## orthorhombic ScFeAl4 in Pmma
r²SCAN results
remark: With all its spins parallel, the crystal lies 18 meV per spin above this order in r2SCAN, which is far less than in the model. So its spins don't follow the model, and none of these values can be relied on
⟨μ_spin(Fe)⟩ including induced moments: 0.76 μ_B

## tetragonal LaFeRuP2 in I-4m2
r²SCAN results
remark: With all its spins parallel, the crystal lies 4.4 meV per spin above this order in r2SCAN, which is far less than in the model. So its spins don't follow the model, and none of these values can be relied on
⟨μ_spin(Fe)⟩ including induced moments: 0.81 μ_B

## thortveitite-type Cu2As2O7
r²SCAN results
⟨μ_spin(Cu)⟩ including induced moments: 1 μ_B

## monoclinic AgMgGe2O6 in C2/c
r²SCAN results
⟨μ_spin(Ag)⟩ including induced moments: 1 μ_B

## KTl2MoF6 in Fm-3m
r2SCAN+U results
⟨μ_spin(Mo)⟩ including induced moments: 3 μ_B

## trigonal VAt2 in P-3m1
r2SCAN+rVV10 results
⟨μ_spin(V)⟩ including induced moments: 3 μ_B

## CrTiMoO6 in P42nm
r2SCAN+U results
⟨μ_spin(Cr)⟩ including induced moments: 3 μ_B
⟨μ_spin(Mo)⟩ including induced moments: 1 μ_B

## monoclinic KGeWO5 in C2/c
r2SCAN+U results
⟨μ_spin(W)⟩ including induced moments: 1 μ_B